Calculated properties

Compound  System  Functional  Remark  Mean ICOHP of the intact back bonds to Si before the modification (surface Si bonded to 1 F of the added atoms) [eV]  Mean ICOHP of the intact back bonds to Si after the modification (surface Si bonded to 1 F of the added atoms) [eV]
Si(100)-(2×1), with one Cl on each dimer atom, after replacing 1.7 Cl per nm² by F  1.18 nm² cell  r2SCAN+rVV10  from a provisional projection  -5.29  -5.44